Computed values

compound & space group & case & method & result \\
\hline
Cu$_{2}$InGaO$_{4}$ & C2/m, no. 12 & -1% [001] uniaxial strain & DFT (r2SCAN) & lattice constant a 11.63 Å; cell length b 3.138 Å; c-axis lattice parameter 5.410 Å; density ρ 6.386 g/cm3; nearest-neighbor distance averaged over all atoms 1.895 Å; minimum first-shell coordination distance d$_{min}$ of Ga 1.970 Å \\
CsSnI$_{2}$Br & Imma, no. 74 & chemically ordered, Imma & DFT (r2SCAN) & electron effective mass m* 0.09 m_0 \\
cubic caesium tin iodide & - & -0.8% equibiaxial strain in (111) & DFT (PBE) & calculated lowest direct band-gap energy E$_{dir}$ 0.467 eV \\
manganese disulphide & Pa$\bar{3}$, no. 205 & ferromagnetic configuration & DFT (PBEsol) & magnetic moment 0.33 μB/atom \\
Rb$_{2}$V$_{2}$CrO$_{7}$ & P$\bar{4}$2$_{1}$m, no. 113 & - & DFT (r2SCAN) & magnetic moment 0.33 μB/atom \\
Cs$_{2}$CdS$_{2}$O$_{6}$ & R$\bar{3}$m, no. 166 & - & MACE-MPA-0+D3(BJ) (machine-learned potential) & cell volume per atom 18.3 Å³/atom \\
Al$_{2}$NP & R3m, no. 160 & - & BLYP & G$_{VRH}$ 56.79 GPa; E$_{VRH}$ 142.8 GPa; C11 166.2 GPa; C12 63.07 GPa; C13 45.10 GPa; C33 251.6 GPa \\
TiVO$_{3}$ & R3c, no. 161 & +1% equibiaxial strain in (10$\bar{1}$0) & PET-OMat-S+D3(BJ) (machine-learned potential) & cell volume per atom 10.8 Å³/atom \\